Computed values

r2SCAN+rVV10 gives Li₂SiN₂ [I4̄2d] a mean atomic volume of 9.1 Å³ per atom. r2SCAN, from the Fermi surface predicts that ordered FeGa₀.₅Al₀.₅ [I4/mmm] has a mean plasma energy ħω_p of 3.11 eV. DFT (r2SCAN) gives Li₂GeF₆ [P3̄1m] a G of 46.4 GPa and a Young's modulus of 114 GPa. DFT (r2SCAN) gives Al₂CuCo [Cmme] a calculated band gap of 0.00 eV. DFT (r2SCAN) gives Y₂O₆S [C2/c] an optical permittivity ε_opt of 3.51, a lowest optical phonon frequency at Γ of 94 1/cm and a highest phonon frequency at Γ with the non-analytical term correction of 1240 1/cm. hybrid DFT (HSE06) gives KIrTe2 [R-3m] a calculated band gap of 1.58 eV. DFT (r2SCAN) gives NbTi₂B₄ [Immm] a magnetic moment of 0.00 μB per atom. r2SCAN, of the electrons alone, at long wavelengths gives CsLiHf2S5 [Cmcm] a birefringence Δn of 0.591 and a n of 2.343. hybrid DFT (HSE06) predicts that GaBF₄ [Pbcn] has a calculated minimum vertical gap between the valence and conduction bands of 6.33 eV. DFT (PBE) predicts that AuSrGe [P6̄m2] has a heat of formation of -0.69 eV/atom. hybrid DFT (HSE06) predicts that SiB₂O₅ [R32] has a calculated minimum vertical gap between the valence and conduction bands of 7.78 eV. DFT (r2SCAN) gives KSe [P6̄2m] a density ρ of 2.82 g/cm³, a formation energy with respect to competing phases of -35 meV/atom and a cohesive energy (E_coh) of 2.81 eV/atom. DFT (r2SCAN) predicts that fluorite-type NbH₂ has a density ρ of 6.71 g/cm³, a formation energy with respect to competing phases of -32 meV/atom and an electronic density of states at the Fermi level N(EF) of 0.31 per eV per atom. hybrid DFT (HSE06) gives AgYO₂ [P6₃/mmc] a mean atomic volume of 16.5 Å³ per atom. DFT (PBEsol) gives BeIrZr [Pnma] a magnetic moment of 0.00 μB per atom. DFT (r2SCAN) predicts that ReMoTh₄C₄ [Cm] has a density ρ of 11.24 g/cm³, a cohesive energy (E_coh) of 7.00 eV/atom and an electronic density of states at the Fermi level N(EF) of 0.59 per eV per atom. hybrid DFT (HSE06) gives CsSiI₃ [Pm3̄m] a calculated band gap of 0.00 eV. hybrid DFT (HSE06) predicts that SnHgAg₂Te₄ [I4̄2m] has a calculated band gap of 0.00 eV. DFT (r2SCAN) gives MgAl2S4 [I-4] a heat of formation of -1.39 eV/atom. r2SCAN+rVV10, for the best-conducting or the mean polarisation predicts that PdTeSe [P3̄m1] (remark: above a zero of ε1 at 5.18 eV that is too damped to count) has a lowest plasmon excitation energy (polarization-averaged or polarized along the best-conducting direction) of 20.22 eV. DFT (r2SCAN) gives Be₂RuNi₂ [I4/mmm] a heat of formation of -0.19 eV/atom. hybrid DFT (HSE06) predicts that SiSeS [I212121] has a calculated band gap of 3.52 eV. DFT (r2SCAN) gives SrAg2GeS4 [I-42m] a heat of formation of -0.88 eV/atom. DFT (PBE) predicts that Cu₄PdNb [F4̄3m] has a heat of formation of -0.09 eV/atom.